formula & symmetry & system & theory & remark & result \\
\hline
the gas-phase dissociation HfBr3 → HfBr2 + Br & - & - & CCSD(T)//ωB97X-D3(BJ) & not checked against measurements & BDE at 0 K 4.42 eV \\
a-Ga₂O₃ & - & O atom (bonded to 3 Ga; 3.24 Å from the defect) at an O vacancy holding one H (charge -1; as H on metal; the missing O was bonded to 3 Ga; nearest metals Ga at 1.7 Å, Ga at 1.9 Å, Ga at 2.2 Å, Ga at 2.7 Å and Ga at 3.2 Å) & HSE06 on r²SCAN geometries & such values missed their lab check; a learned potential made the glass; metals trap two of the electrons, and in HSE06 such forms are almost never as stable as charge +1 & ¹⁷O quadrupolar coupling constant C_Q 5.03 MHz \\
(Be, Ti)-codoped w-GaN with Be on 16.7% and Ti on 16.7% of cation sites & - & stress-free, Ga₃₂Be₈Ti₈N₄₈ SQS supercell, one configuration & r²SCAN+rVV10 & - & CN_eff(Ga) 4.0; mean bond length around Ga 1.940 Å; CN_eff(Be) 3.8; mean bond length around Be 1.802 Å; CN_eff(Ti) 4.0; mean bond length around Ti 1.920 Å \\
RhCl(CO)* fragmentation step giving RhCl* + CO* on a RhAl(110) slab with an Al/Rh mixed termination & - & - & rev-vdW-DF2 & this method puts whole depositions too far uphill & ΔrE for separately adsorbed species 0.57 eV \\
F⁻-assisted Si–Ge hydrolysis step in the aqueous etching of SiGe (modeled by the SiH₂(GeH₃)-GeH₃ cluster) & - & 3 extra explicit H2O, [etchant] = 1 M, direct route, no adduct & PBE0-D3(BJ)/SMD//B3LYP-D4 & this method missed its lab check & Gibbs energy change ΔG for forming the prereaction complex from the separated reactants at 25 °C 29.2 kJ/mol; ΔG(separated reactants → intermediate) at 25 °C, with the bond cleaved and a new substituent on the central atom 73.8 kJ/mol; relative Gibbs energy of TS2 (hydrogen transfer, 25 °C, separated reactants as zero) 84.1 kJ/mol; ΔG of the product complex vs. separated reactants (25 °C) -17.3 kJ/mol \\
PtAl & P2₁3 & no deviation from stoichiometry & RPBE + transition-state theory with r²SCAN vibrations & the same calculation in r2SCAN missed its lab check on diffusion in compounds; a lower path may exist & local Arrhenius slope at 300 °C, as an activation energy, of the net-transport (not tracer) diffusivity of Al 2.45 eV; log10 of the mass-transport (non-tracer) diffusion coefficient of Al in cm²/s at 100 °C -34.2; log10 of the mass-transport (non-tracer) diffusion coefficient of Al in cm²/s at 300 °C -22.6; log10 of the mass-transport (non-tracer) diffusion coefficient of Al in cm²/s at 400 °C -19.4 \\
SiF(ads) on Mo(110) & - & lateral cell area: 1.12 nm² & rev-vdW-DF2 & - & average formation energy per adsorbate at a coverage of 13.4 nm⁻², relative to gas-phase HF, SiH₄ and H₂ -2.09 eV \\
polar Pca2₁ phase of Hf₀.₅Zr₀.₅O₂ with 12.5 cat.% Ti & - & 0 GPa, one Hf₁₄Zr₁₄Ti₄O₆₄ quasirandom supercell, spatially uniform +P to −P switching, cross-plane oxygen motion through Pbcm & r²SCAN+rVV10 & - & mean anion displacement relative to the cations 0.705 Å; effective charge of an anion over its travel -2.03 e \\
amorphous In-Ga-Zn oxide (In:Ga:Zn = 4:2:3) & - & O atom (bonded to 1 In, 1 Ga and 2 Zn; to 1 In, 1 Ga and 1 Zn without the defect; 2.80 Å from the defect) at an O vacancy holding two H (charge 0; as two H on metals; the missing O was bonded to 2 In and 2 Ga; nearest metals Ga at 1.7 Å, Ga at 2.2 Å, In at 2.4 Å, In at 2.4 Å and Zn at 3.6 Å) & r2SCAN & such values missed their lab check; a learned potential made the glass & ¹⁷O quadrupolar coupling constant C_Q 3.49 MHz; electric field gradient asymmetry parameter 0.51 \\
titanium disilicide & Fddd & freestanding 0.5 nm thick membrane with (111) surface orientation, made, thickness of 8 atomic layers, both outermost layers Si, each 0.28 Å from the subsurface Si layer as cut, lattice parameters ordered a < b < c & PBEsol on rescaled r²SCAN geometries & this method missed its lab check on elements' work functions; partly reconstructed from the ideal cut & Φ 4.74 eV \\
hydroxylated m-ZrO₂(1̄11) surface (4.5 bridging OH/nm²) & - & tricarbonyl(trimethylenemethane)ruthenium adsorbed on a full inhibitor layer of acetylacetone (enol) (bound by Hacac + OH* → C5H7O2* + H2O; 3.0 per nm²), less one molecule per cell,, at a gas pressure of 10 Pa, in a 1.33 nm² simulation cell & transition-state theory on HSE06-D3(BJ)//r²SCAN+rVV10 & not checked against measurements; the reference layer relaxed to a lower form; with estimated vibrations & log10 of the equilibrium fractional coverage by the intact molecule at 250 °C, ignoring reactions -8.0 \\
tantalum(III) nitride & P6̄m2 & WC structure, sheared on the (112̄2) plane in the [1̄1̄23] direction, all other stresses zero & r2SCAN & - & τ_true(γ = 21%) 65.2 GPa; τ_true(γ = 24.5%) 72.3 GPa; τ_true(γ = 28%) 74.7 GPa; τ_true(γ = 29.8%) 73.5 GPa; τ_true(γ = 31.5%) 69.2 GPa \\
oxygen vacancy with incorporated sulfur near the interface between amorphous Al₂O₃ and the amorphous InGa₃Zn₂O₈ beneath it & - & 0.7 Å from interface 1 on the amorphous Al₂O₃ side & TASK & one site in one model; one charge is only metastable; the glass itself may hold the carrier; includes a wider rearrangement of the stack; an unsure charge correction; its depth differs with its charge; the same calculation in HSE06 missed its lab check & +4/+3 CTL referenced to the VBM of amorphous InGa₃Zn₂O₈ 0.08 eV; +2/+1 CTL referenced to the VBM of amorphous InGa₃Zn₂O₈ 2.73 eV \\
adsorbed MoO₂Cl₂ on tetragonal MoSi₂(112) (Si termination, 4.8 Cl/nm² preadsorbed) & - & lateral cell area: 1.24 nm² & RPBE//rev-vdW-DF2 & the same calculation in rev-vdW-DF2 missed its lab check on clean surfaces; the surface itself rearranges; the layer rearranges into a higher form than its reference, and a lower one may exist & adsorbate binding energy (negative = attractive) 1.21 eV \\
In-Ga-Zn oxide (amorphous, 2:1:3 metal atomic ratio) & - & Zn atom (bonded to 4 O; 3.72 Å from the defect) at an O vacancy holding one H (charge +1; as H on metal; the missing O was bonded to 2 In and 2 Zn; nearest metals In at 1.9 Å, Zn at 1.9 Å, In at 2.4 Å, Zn at 2.4 Å and Zn at 3.7 Å) & r2SCAN & not checked against measurements; a learned potential made the glass; without the cell's charged background, about 0.2 eV higher per unit of positive charge; with the core hole its sign may differ & Zn 1s XPS binding energy shift (initial-state approximation) referenced to the mean of all Zn sites in the defect-free film 0.30 eV; Zn 1s binding energy shift without final-state effects, relative to the same atom in the absence of the defect 0.24 eV \\
titanium at a coherent Σ3 (111)[11̄0] twin boundary in face-centered cubic copper & - & on Cu sites, solute coverage 6.02 atoms/nm² & PBEsol + Landauer transport & the same calculation in r2SCAN missed its lab check on pure metals' clean boundaries; the solute hardly binds there; the solute's site lies off the boundary plane; may not be converged & increase in resistance-area product over the clean boundary 0.792 fΩ m²; resistance-area product 0.819 fΩ m²; mean electron reflection probability 47.7 %; area-normalised Landauer conductance, G/A 0.5829 ×10¹⁵ S/m² \\